First-principles data

crystal  space group  case  method  DOS near EF (about ±0.2 eV) [states/eV per atom]
NiTeS  P3m1  sheet, 4 layers  MGGAC  0.408